| Formula | Case | Method | Remark | Quadrupole coupling C_Q of ⁷¹Ga [MHz] | Field-gradient asymmetry η |
|---|---|---|---|---|---|
| amorphous-phase InGaZnO4 | Ga atom (bonded to 4 O; 3.63 Å from the defect) at an O vacancy holding one H (charge -1; as H on metal; the missing O was bonded to 1 In and 2 Ga; nearest metals Ga at 1.5 Å, Zn at 1.6 Å, Zn at 2.3 Å, Ga at 2.5 Å and Ga at 3.0 Å) | DFT (r2SCAN) | such values missed their lab check; a learned potential made the glass; metals trap two of the electrons, and in HSE06 such forms are almost never as stable as charge +1 | 16.2 | 0.57 |